| compound | theory | remark | work function of the separated electrode [eV] | work of separation with slabs frozen at the interface geometry [J/m^2] |
|---|---|---|---|---|
| HfSb gate on a-ZrO2 | DFT-r2SCAN | a learned potential made the glass | 3.84 | 2.08 |
| Hf3Ti gate on a-ZrO2 | DFT-r2SCAN | a learned potential made the glass | 3.59 | 4.53 |